{"formula": "L12 TiAl3", "sg": "Pm-3m", "case": "Bi substituting for Ti, 1 in 8", "xc": "LDA", "DOS within ~0.4 eV of E_F [states/eV per atom]": 0.590}
{"formula": "In₅Al₂As₄Sb₃", "sg": "Cm, no. 8", "case": "neutral arsenic on the antimony site (next to 4 In), 28-atom cell", "xc": "PBE0", "computed largest spacing between adjacent energy levels near the Fermi level [eV]": 1.031, "computed E_LUMO − E_HOMO [eV]": 1.031}